{"formula": "excess In atom in non-crystalline Ti47N33O20", "case": "relaxed from the largest voids, mean over sites", "xc": "DFT (r2SCAN)", "remark": "this method missed its lab check; a learned potential made the glass; the glass settled further at some sites; a lower path may be missing; single hops understate the barrier to diffusion", "migration barrier of the lowest-energy single hop, relative to its starting site [eV]": 1.74, "E_sol at the saddle point of the easiest hop, referenced to bulk In [eV]": 3.25}